[PBE0-D3(BJ)//ωB97X-D3(BJ)] the gas-phase ion-pair formation e⁻ + MgMe(NH2) → Mg(NH2)⁺ + CH3⁻ + e⁻ (remark: not checked against measurements): thermodynamic energy threshold E_thr at 0 K = 9.87 eV
[r²SCAN] amorphous 2:1:2 indium-gallium-zinc oxide, Zn atom (bonded to 4 O; 3.68 Å from the defect) at an O vacancy holding two H (charge 0; as two H on metals; the missing O was bonded to 3 In and 1 Ga; nearest metals Ga at 1.9 Å, In at 2.3 Å, In at 2.6 Å, In at 2.6 Å and Ga at 3.3 Å) (remark: not checked against measurements; a learned potential made the glass; with the core hole its sign may differ): initial-state ΔBE(Zn 1s) vs. the Zn mean in the defect-free film = 0.01 eV, initial-state ΔBE(Zn 1s) vs. the same atom without the defect = 0.05 eV